Simulation summary

With r²SCAN, we obtain for dilute O substituting for C (O_C) in hexagonal WC (remark: with a chemical potential of -0.35 eV for the replaced atom) an impurity solution energy relative to its pure element of -2.51 eV.
Calculations on a dilute Fe solute in TiAl3 (space group I4/mmm, No. 139) with r²SCAN (remark: it replaces Ti; with a chemical potential of -1.75 eV for the replaced atom) yield an impurity solution energy relative to its pure element of -0.15 eV.
Calculations on a dilute Cu solute in beta-WB (space group Cmcm, No. 63) with r²SCAN (remark: it replaces W; with a chemical potential of -0.35 eV for the replaced atom) yield an impurity solution energy relative to its pure element of 0.97 eV.
With r²SCAN, we obtain for a dilute Ag solute in L12 Mn3Ge (space group Pm-3m, No. 221) (remark: it replaces Mn; with a chemical potential of -0.05 eV for the replaced atom) an impurity solution energy relative to its pure element of 0.84 eV.
Calculations on dilute B substituting for Ge (B_Ge) in TiNiSi-type MnCoGe with r²SCAN (remark: with a chemical potential of 0.0 eV for the replaced atom) yield an impurity solution energy relative to its pure element of 0.37 eV.
Calculations on a dilute As solute in SrPtGe (space group P2_13, No. 198) with r²SCAN (remark: it replaces Ge; with a chemical potential of -1.19 eV for the replaced atom) yield an impurity solution energy relative to its pure element of -1.59 eV.
Calculations on a dilute Sn solute in La2Ni2In (space group Pbam) with r²SCAN (remark: it replaces In; with a chemical potential of -1.18 eV for the replaced atom) yield an impurity solution energy relative to its pure element of -1.58 eV.
Calculations on a dilute Ru solute in SrCu4Sn2 (space group I4/mcm, No. 140) with r²SCAN (remark: it replaces Cu; with a chemical potential of 0.0 eV for the replaced atom) yield an impurity solution energy relative to its pure element of 0.50 eV.
With r²SCAN, we obtain for a dilute Cu solute in B1 ZrN (remark: it replaces Zr; with a chemical potential of -2.72 eV for the replaced atom) an impurity solution energy relative to its pure element of 1.37 eV.
With r²SCAN, we obtain for a dilute Sb solute in tetragonal Pt2Si (remark: it replaces Si; with a chemical potential of -1.88 eV for the replaced atom) an impurity solution energy relative to its pure element of 0.21 eV.
Calculations on a dilute B solute on Si's site in NiPtSi2 (space group P21/m) with r²SCAN (remark: with a chemical potential of -0.37 eV for the replaced atom) yield an impurity solution energy relative to its pure element of 1.09 eV.
Calculations on a dilute Sn solute in HfRhGa (space group P-62m, No. 189) with r²SCAN (remark: it replaces Ga; with a chemical potential of -0.73 eV for the replaced atom) yield an impurity solution energy relative to its pure element of -0.60 eV.
Calculations on a dilute Sn solute in Eu2Mn5Al12 (space group R-3m, No. 166) with r²SCAN (remark: it replaces Mn; with a chemical potential of -0.49 eV for the replaced atom) yield an impurity solution energy relative to its pure element of 0.32 eV.
With r²SCAN, we obtain for a dilute B solute on Si's site in FeB-type HfSi (space group Pnma) (remark: with a chemical potential of -0.93 eV for the replaced atom) an impurity solution energy relative to its pure element of -0.26 eV.
Calculations on a dilute W solute in 3R-NbSe2 (space group R3m, No. 160) with r2SCAN+rVV10 (remark: it replaces Nb; with a chemical potential of -2.66 eV for the replaced atom) yield an impurity solution energy relative to its pure element of -1.33 eV.
Calculations on a dilute As solute in SnGe7 (space group P-43m) with r²SCAN (remark: it replaces Sn; with a chemical potential of 0.0 eV for the replaced atom) yield an impurity solution energy relative to its pure element of 0.26 eV.
Calculations on a dilute Si solute in Bi-I with r2SCAN+rVV10 (remark: it replaces Bi) yield an impurity solution energy relative to its pure element of 1.13 eV, a heat of solution ΔH_sol at the solubility limit of 1.13 eV and a volume difference relative to the pure host of -18.1 Å³ per solute atom.
With r²SCAN, we obtain for a dilute Sc solute in γ-Mg17Al12 (remark: it replaces Mg; with a chemical potential of -0.03 eV for the replaced atom) an impurity solution energy relative to its pure element of -1.39 eV.
With r²SCAN, we obtain for a dilute Cu solute in Hf3TiN4 (space group Pm-3m) (remark: it replaces Ti; with a chemical potential of -2.13 eV for the replaced atom) an impurity solution energy relative to its pure element of 0.98 eV.
Calculations on a dilute In solute in CaZn2 (space group P63/mmc) with r²SCAN (remark: it replaces Zn; with a chemical potential of -0.34 eV for the replaced atom) yield an impurity solution energy relative to its pure element of -0.70 eV.
With r²SCAN, we obtain for a dilute Si solute in cubic ScB12 (remark: it replaces B; with a chemical potential of -0.02 eV for the replaced atom) an impurity solution energy relative to its pure element of 1.41 eV.
With r²SCAN, we obtain for a dilute Rh solute in beta-NiAl (remark: it replaces Ni; with a chemical potential of -0.83 eV for the replaced atom) an impurity solution energy relative to its pure element of -1.56 eV.
Calculations on a dilute Se solute in MnGe (space group P2_13, No. 198) with r²SCAN (remark: it replaces Ge; with a chemical potential of 0.0 eV for the replaced atom) yield an impurity solution energy relative to its pure element of 0.10 eV.
With r²SCAN, we obtain for a dilute Cu solute in MAX-phase Ti2GaC (remark: it replaces Ga; with a chemical potential of -0.89 eV for the replaced atom) an impurity solution energy relative to its pure element of 0.86 eV.